Simulation summary

- free pair of neutral silicon and manganese atoms, lowest electronic state found, spin-unrestricted: scalar-relativistic r2SCAN ⟨S²⟩ value at R = 1 Å 3.76, ⟨S²⟩ value at R = 1.1 Å 1.06, ⟨S²⟩ value at R = 1.2 Å 1.33, ⟨S²⟩ value at R = 1.3 Å 3.83, ⟨S²⟩ value at R = 1.4 Å 3.87, ⟨S²⟩ value at R = 1.5 Å 3.92
- free pair of neutral boron and indium atoms, lowest electronic state found, spin-unrestricted: scalar-relativistic r2SCAN ⟨S²⟩ value at R = 0.125 Å 0.00, ⟨S²⟩ value at R = 0.15 Å 0.00, ⟨S²⟩ value at R = 0.2 Å 2.01, ⟨S²⟩ value at R = 0.25 Å 2.01, ⟨S²⟩ value at R = 0.3 Å 2.01, ⟨S²⟩ value at R = 0.35 Å 2.01